DFT-r2SCAN predicts that K2Cr2TiS6 [C2/m] has an electron density of states mass of 6.4 m_e, an effective density of conduction states at 300 K of 4.1e+20 per cm³, a distance to the next conduction band of its spin of 0.00 eV, a hole mass of 1.2 m_e, a hole density of states mass of 2.5 m_e and an effective density of valence states at 300 K of 9.8e+19 per cm³.

r2SCAN+rVV10 predicts that GaLi₄Br₅ [No. 156] has an electron density of states mass of 2.3 m_e, an effective density of conduction states at 300 K of 8.5e+19 per cm³, a distance to the next conduction band of 0.59 eV, a hole mass of 7.4 m_e, a hole density of states mass of 5.7 m_e and an effective density of valence states at 300 K of 3.4e+20 per cm³.

r2SCAN+rVV10 gives Ag₂BaSiTe₂Se₂ [No. 5] an electron density of states mass of 0.41 m_e, an effective density of conduction states at 300 K of 6.6e+18 per cm³, a distance to the next conduction band of 1.51 eV, a hole mass of 0.32 m_e, a hole density of states mass of 0.32 m_e and an effective density of valence states at 300 K of 4.5e+18 per cm³.

r2SCAN+rVV10 gives Pu₂AcK₃S₆ [No. 12] an electron density of states mass of 7.6 m_e, an effective density of conduction states at 300 K of 5.3e+20 per cm³, a distance to the next conduction band of its spin of 0.02 eV, a distance to the conduction bottom of the other spin of 0.91 eV, a hole mass of 8.4 m_e and a hole density of states mass of 3.9 m_e.

DFT-r2SCAN predicts that Bi₂TbO₄Br [No. 123] has an electron density of states mass of 0.28 m_e, an effective density of conduction states at 300 K of 3.8e+18 per cm³, a distance to the next conduction band of 2.04 eV, a hole mass of 1.0 m_e, a hole density of states mass of 1.9 m_e and an effective density of valence states at 300 K of 6.7e+19 per cm³.

DFT-r2SCAN gives Tl3In(AsO4)2 [C2/m] an electron density of states mass of 1.9 m_e, an effective density of conduction states at 300 K of 6.3e+19 per cm³, a distance to the next conduction band of 0.82 eV, a hole mass of 1.7 m_e, a hole density of states mass of 4.2 m_e and an effective density of valence states at 300 K of 2.1e+20 per cm³.

DFT-r2SCAN gives Bi₂TmO₄Cl [No. 123] an electron density of states mass of 0.29 m_e, an effective density of conduction states at 300 K of 3.9e+18 per cm³, a distance to the next conduction band of 2.30 eV, a hole mass of 1.0 m_e, a hole density of states mass of 1.9 m_e and an effective density of valence states at 300 K of 6.8e+19 per cm³.

r2SCAN+rVV10 predicts that K3ScBr6 [P21/c] has an electron density of states mass of 7.8 m_e, an effective density of conduction states at 300 K of 5.4e+20 per cm³, a distance to the next conduction band of 0.00 eV, a hole mass of 13 m_e, a hole density of states mass of 15 m_e and an effective density of valence states at 300 K of 1.5e+21 per cm³.

r2SCAN+U+rVV10 gives SnMnK₂I₆ [No. 148] an electron density of states mass of 0.95 m_e, an effective density of conduction states at 300 K of 2.3e+19 per cm³, a distance to the next conduction band of its spin of 0.40 eV, a hole mass of 2.1 m_e, a hole density of states mass of 2.5 m_e and an effective density of valence states at 300 K of 9.6e+19 per cm³.

DFT-r2SCAN predicts that potassium aluminate (KAlO₂) [No. 227] has an electron density of states mass of 0.45 m_e, an effective density of conduction states at 300 K of 7.6e+18 per cm³, a distance to the next conduction band of 3.20 eV, a hole mass of 2.0 m_e, a hole density of states mass of 11 m_e and an effective density of valence states at 300 K of 9.2e+20 per cm³.

DFT-r2SCAN gives ZnCuGe₂O₆ [No. 15] an electron density of states mass of 8.1 m_e, an effective density of conduction states at 300 K of 5.8e+20 per cm³, a distance to the next conduction band of its spin of 1.15 eV, a hole mass of 4.6 m_e, a hole density of states mass of 5.1 m_e and an effective density of valence states at 300 K of 2.9e+20 per cm³.

r2SCAN+U predicts that Co₃NiNa₃O₈ [No. 166] has an electron density of states mass of 3.0 m_e, an effective density of conduction states at 300 K of 1.3e+20 per cm³, a distance to the next conduction band of 0.44 eV, a hole mass of 4.5 m_e, a hole density of states mass of 13 m_e and an effective density of valence states at 300 K of 1.2e+21 per cm³.